At the r²SCAN+rVV10 level, SnErTlCl6 in P312 shows a basal-plane hole effective mass of 3.9 m_e and a hole effective mass along [001] of 4.4 m_e.

At the DFT-r2SCAN level, ZnIr3Y2Si4 in P-4m2 shows a density of states at the Fermi level of 0.45 per eV per atom.